the gas-phase ligand exchange WH2Cl3 + SiH4 → WH3Cl2 + SiH3Cl was studied in ωB97X-D3(BJ) (remark: a structure keeps a stray imaginary mode), where its reaction entropy change ΔS at 298 K and a pressure of 1 bar equals 4.5 J/(mol K) and its change in zero-point energy on reaction equals 2.8 kJ mol⁻¹.

the protonolysis reaction SiBr$_{4}$(g) + HN(CH$_{3}$)$_{2}$(g) → SiBr$_{3}$N(CH$_{3}$)$_{2}$(g) + HBr(g) was studied in ωB97X-D3(BJ), where its reaction entropy change ΔS at 298 K and a pressure of 1 bar equals -3.1 J/(mol K) and its change in zero-point energy on reaction equals -11.5 kJ mol⁻¹.

the protolytic elimination of HCl from RuCl2(CO)3 + HI to form RuClI(CO)3 in the gas phase was studied in ωB97X-D3(BJ), where its reaction entropy change ΔS at 298 K and a pressure of 1 bar equals 1.3 J/(mol K) and its change in zero-point energy on reaction equals 2.0 kJ mol⁻¹.

the oxidative addition reaction IrCl(CO)$_{3}$ + CH$_{3}$OH → IrH(CH$_{3}$O)Cl(CO)$_{3}$ in the gas phase was studied in ωB97X-D3(BJ), where its reaction entropy change ΔS at 298 K and a pressure of 1 bar equals -166.0 J/(mol K) and its change in zero-point energy on reaction equals 0.4 kJ mol⁻¹.

Within ωB97X-D3(BJ), the gas-phase protolysis PtF6 + H2O2 → Pt(OOH)F5 + HF (remark: a species has a lower, rearranged form) is found to have a reaction entropy change ΔS at 298 K and a pressure of 1 bar of 5.4 J/(mol K) and a change in zero-point energy on reaction of -6.0 kJ mol⁻¹.

the gas-phase ligand exchange In(CH3)3 + TiCl4 → In(CH3)2Cl + Ti(CH3)Cl3 was studied in ωB97X-D3(BJ), where its reaction entropy change ΔS at 298 K and a pressure of 1 bar equals 5.8 J/(mol K) and its change in zero-point energy on reaction equals 0.5 kJ mol⁻¹.

the gas-phase protolysis MoF6 + PH3 → Mo(PH2)F5 + HF was studied in ωB97X-D3(BJ), where its reaction entropy change ΔS at 298 K and a pressure of 1 bar equals 14.1 J/(mol K) and its change in zero-point energy on reaction equals 3.5 kJ mol⁻¹.

Within ωB97X-D3(BJ), the MoO$_{2}$Cl + GeH$_{3}$Cl abstraction channel of the gas-phase MoO$_{2}$Cl$_{2}$ + GeH$_{3}$ reaction is found to have a reaction entropy change ΔS at 298 K and a pressure of 1 bar of 17.7 J/(mol K) and a change in zero-point energy on reaction of 5.7 kJ mol⁻¹.